DFT results

| Formula | Space group | Case | Functional | Remark | Magnetic moment per atom [μB/atom] |
|---|---|---|---|---|---|
| monoclinic C2N2NiSe2 | C2/m, #12 | - | BEEF-vdW | - | 0.29 |
| orthorhombic Cl3CrF3La | Fmm2, #42 | - | RS-DDH | - | 0.38 |
| trigonal F6Mn2Sn(11-20) | P-31m, #162 | 5.5 Å film | DFT (r2SCAN) | - | 1.11 |
| COTi2 | - | slab model of the (110) surface, about 8 Å thick, with Mn for the outermost Ti | DFT-PBEsol | - | 0.29 |
| tetragonal FePt2(101) | I4_1/amd, #141 | 7.6 Å film | DFT-PBEsol | - | 1.27 |
| tetragonal Co2PtRh(100) | I-4m2, #119 | 7.4 Å film | HISS | - | 1.53 |
| tetragonal MnPd4(001) | I4/m, #87 | 7.8 Å film | DFT-PBEsol | not the ground state | 0.97 |
| orthorhombic O4TiV | Imm2, #44 | - | PBEsol+SOC | - | 0.16 |